With r2SCAN with HSE06 band edges, we obtain for Br replacing Se (BrSe) in tetragonal copper selenophosphate (space group I$\bar{4}$2m) (remark: further charges may be stable) a (0/-) level relative to the valence band maximum of 0.06 eV and a (0/-) level's depth below the conduction band minimum of 0.89 eV.

Calculations on the (211) surface plane of cubic double perovskite barium bismuthate (terminated by a half layer of O, with BaBiO beneath) with r2SCAN meta-GGA yield a vacuum work function of 4.34 eV.

With r2SCAN meta-GGA, we obtain for the (101) surface plane of orthorhombic yttrium oxyfluoride (space group Pnma) (F-terminated, with F beneath, from the bulk band edges) an ionisation energy of 7.13 eV.

With r2SCAN+rVV10 with HSE06 band edges, we obtain for Sn replacing Sb (SnSb) in orthorhombic S$_{3}$Sb$_{4}$Se$_{3}$ (space group Pmc2$_{1}$) (Wyckoff site 2b, x = 0.5, y = 0.42, z = 0.94) (remark: further charges may be stable) a 0–0 transition energy for electron capture starting from charge state 0 of 1.02 eV, a reorganisation energy λ for electron capture by a centre of charge 0 of 0.29 eV, a mean phonon energy of the q → q − 1 electron-capture transition with q = 0 of 26 meV, a lower limit of the Huang-Rhys parameter for electron capture at q = 0 of 11.0, a classical nonradiative multiphonon (NMP) barrier for electron capture in charge state 0 of 0.47 eV and an emission peak energy for radiative electron capture in charge state 0 of 0.74 eV.

Calculations on the (010) surface plane of monoclinic Al$_{3}$BN$_{4}$ (space group Cm) (Al$_{3}$BN$_{4}$-terminated, with Al$_{3}$BN$_{4}$ beneath) with r2SCAN meta-GGA yield an outward displacement of the outermost B atoms relative to the slab centre of -0.46 Å.

Calculations on monoclinic I$_{6}$MgMn$_{2}$ (space group C2/m) with HSE06 hybrid DFT yield a computed monolayer energy gap of 3.49 eV.

With r2SCAN+rVV10 with HSE06 band edges, we obtain for F replacing Se (FSe) in monoclinic GeSe$_{3}$Si (space group C2/m) (4i site, fractional coordinates 0.31, 0, 0.12, growth regime where this defect forms most readily) an energy of formation for net charge +1 with the electron chemical potential at the VBM of 0.39 eV, an energy of formation for net charge 0 with the electron chemical potential at the VBM of 1.09 eV and an energy of formation for net charge -1 with the electron chemical potential at the VBM of 1.80 eV.

Calculations on antisite Mg on the Si sublattice (MgSi) in orthorhombic magnesium silicon nitride (space group Pna2$_{1}$) with HSE06 hybrid DFT yield a (-/2-) level relative to the valence band maximum of 1.68 eV and a (-/2-) level's depth below the conduction band minimum of 3.85 eV.